r2SCAN gives InNb4GeC2 [P-6m2] an atomic volume of 15.1 A^3/atom. r2SCAN gives ScLi2SbO [P4/mmm] an unscreened Drude plasma frequency ħω_p of 1.35 eV, a minimum principal-axis bare plasma energy ħω_p,min of 0.91 eV, an energy of the lowest-lying plasmon of 13.00 eV, a solar-weighted absorptance of an optically thick sample of 66 %, a luminous transmittance of a 10 nm thick film of 44 % and a hyperbolic bandwidth of 0.00 eV. r2SCAN gives Ga12AgMg3 [P4/mmm] a nearest-neighbour Ag–Ga distance of 2.90 Å, a nearest-neighbour spacing d(Ga–Ga) of 2.90 Å and a nearest-neighbour Mg–Ga distance of 2.93 Å. r2SCAN gives Co2VGa [Fm-3m] a bulk modulus B of 212 GPa. r2SCAN gives Pt6Rh2Ru [C2/m] a nearest-neighbour Rh–Pt distance of 2.70 Å and a nearest-neighbour Ru–Pt distance of 2.72 Å. r2SCAN predicts that Ga5ZnLa6 [Immm] has a 11 component of the elastic stiffness tensor in Voigt notation of 101 GPa, a 12 component of the elastic stiffness tensor in Voigt notation of 43.2 GPa, a 13 component of the elastic stiffness tensor in Voigt notation of 20.3 GPa, a 22 component of the elastic stiffness tensor in Voigt notation of 79.8 GPa, a 23 component of the elastic stiffness tensor in Voigt notation of 41.3 GPa and a 33 component of the elastic stiffness tensor in Voigt notation of 102 GPa. r2SCAN predicts that Fe3Ge [Pm-3n] has an E_f of -0.07 eV atom⁻¹. HSE06 gives OsCsF6 [R-3m] a calculated energy band gap of 3.84 eV. r2SCAN predicts that AgCaP [Pnma] has a conduction-band effective mass of 0.26 mₑ. r²SCAN+rVV10 gives Nb2FeSe6 [C2/m] (remark: metallic, and in good metals electrons carry most of the heat) a ratio of bulk to shear moduli (K/G) of 2.16, a longitudinal wave velocity of 3.28 km/s, a transverse elastic wave velocity v_t of 1.75 km/s, a mean sound speed of 1.96 km/s, a Debye temperature of 208 K and a minimum phonon thermal conductivity of 0.48 W/m-K. r2SCAN predicts that KLaSiC4N8 [P21212] has a nearest-neighbour C–N distance of 1.18 Å, a nearest-neighbour Si–N distance of 1.71 Å, a nearest-neighbour La–N distance of 2.54 Å and a nearest-neighbour K–N distance of 2.90 Å. r2SCAN predicts that YAg2ScSe4 [P2/m] has a 4d orbital population per Ag atom (occupied states) of 9.9, a mean energy of the filled silver 4d states measured from the valence band edge of -3.24 eV, a 4d orbital population per Y atom (occupied states) of 1.8, a 3d orbital population per Sc atom (occupied states) of 1.6, a 4p orbital population per Se atom (occupied states) of 4.8 and a mean energy of the filled selenium 4p states measured from the valence band edge of -2.67 eV. r2SCAN predicts that Zn2Rh5NiB2 [P4/mbm] has a ρλ product along the least favorable axis of 33.3 ×10⁻¹⁶ Ω m² and a spin polarization P of the electric current of 17 %. r²SCAN+rVV10 gives Sc2CeK2Se6 [C2/m] a ratio of bulk to shear moduli (K/G) of 1.71, a longitudinal wave velocity of 3.90 km/s, a transverse elastic wave velocity v_t of 2.23 km/s, a mean sound speed of 2.48 km/s, a Debye temperature of 240 K and a minimum phonon thermal conductivity of 0.49 W/m-K. r2SCAN predicts that NbRhO4 [C2/m] has an electron effective mass m_n* (density of states) of 1.4 mₑ, a conduction band effective density of states N_c at room temperature of 4.1e+19 cm^-3, an energy of the next conduction band above the lowest one of 0.03 eV, a hole effective mass of 0.67 mₑ, a m*_DOS,h of 1.6 mₑ and an effective DOS N_v (T = 300 K) of 5.2e+19 cm^-3. r2SCAN predicts that ScCuCaTe2Se [Cmcm] has a Cu NQCC (absolute value) of 2.26 MHz, a highest NQR transition frequency for Cu of 1.14 MHz, a V_zz at the Sc nucleus of -0.66 ×10²¹ V/m², an asymmetry parameter η of the Sc EFG tensor of 0.80, a Sc NQCC (absolute value) of 3.51 MHz and a highest NQR transition frequency for Sc of 0.700 MHz. r²SCAN+rVV10 gives BiSn2Sr2 [P4/mbm] an intraband plasma frequency of 3.39 eV, a root mean square (RMS) electron velocity on the Fermi surface of 7.48 ×10⁵ m/s, a ρλ of 33.0 ×10⁻¹⁶ Ω m², a minimum plasma frequency of 3.21 eV, a maximum plasma frequency of 3.73 eV and a ρ_0λ along the best axis of 23.9 ×10⁻¹⁶ Ω m². r2SCAN gives Sc2PtSn2 [C2/m] a bulk modulus B of 96 GPa. r²SCAN+U predicts that CrAg2GdO4 [P-3m1] has a paramagnetic Curie temperature θ_p of -12 K. r2SCAN gives Zn4AuCu8 [Pmm2] an atomic volume of 12.9 A^3/atom. r2SCAN predicts that Pd9Zr2Mg [P4/mmm] has an unscreened Drude plasma frequency ħω_p of 3.76 eV, a minimum principal-axis bare plasma energy ħω_p,min of 2.73 eV, an energy of the lowest-lying plasmon of 9.08 eV, a solar-weighted absorptance of an optically thick sample of 44 %, a luminous transmittance of a 10 nm thick film of 10 % and a hyperbolic bandwidth of 0.00 eV. r²SCAN+U gives K3Fe5P6O24 [C2/c] a 2p orbital population per O atom (occupied states) of 5.1 and a mean energy of the filled oxygen 2p states measured from the valence band edge of -3.07 eV. r2SCAN predicts that InPd2Ca5 [I4/mcm] (remark: metallic, and in good metals electrons carry most of the heat) has a ratio of bulk to shear moduli (K/G) of 1.97, a longitudinal wave velocity of 4.04 km/s, a transverse elastic wave velocity v_t of 2.22 km/s, a mean sound speed of 2.48 km/s, a Debye temperature of 242 K and a minimum phonon thermal conductivity of 0.51 W/m-K. HSE06 gives Cu2AlTe3 [Cc] a calculated energy band gap of 0.00 eV. HSE06 gives C13H10Cl2N2O [C2/c] a calculated energy band gap of 4.33 eV. r2SCAN gives MnNi7As2Te2 [I4/mmm] a saturation magnetic polarisation J_s of 0.27 T and a spin polarization at E_F of 27 %. r2SCAN predicts that Al8ZrC7 [R-3m] has a real part of the dielectric constant at a wavelength of 633 nm of 10 and an ε″(633 nm) of 4.4. r2SCAN gives Sc3InAl [Cmcm] an orbital-resolved DOS at E_F for Sc 3d (eV⁻¹ per Sc atom) of 0.87, an orbital-resolved DOS at E_F for In 5s (eV⁻¹ per In atom) of 0.012, an orbital-resolved DOS at E_F for In 5p (eV⁻¹ per In atom) of 0.24 and an orbital-resolved DOS at E_F for Al 3p (eV⁻¹ per Al atom) of 0.26. r2SCAN gives CuGaS2O8 [C2/m] an atomic volume of 12.6 A^3/atom. r2SCAN predicts that Ca2LaMg5 [I4/mmm] has a nearest-neighbour La–Mg distance of 3.29 Å, a nearest-neighbour spacing d(Mg–Mg) of 3.29 Å and a nearest-neighbour Ca–Mg distance of 3.34 Å. r2SCAN predicts that IrSr2KH8 [P-3m1] has a mean K Bader volume of 20.2 Å3, a mean Sr Bader volume of 19.4 Å3, a mean Ir Bader volume of 19.4 Å3 and a mean H Bader volume of 10.2 Å3. r²SCAN+rVV10 shifted to the HSE06 gap predicts that C7H8O [P21] has a refractive index along the b axis at 589 nm of 1.70, an index of refraction at 29° to the a-axis for a wavelength of 589 nm of 1.72 and a principal index of refraction at λ = 589 nm with vibration direction 29° from c of 1.85.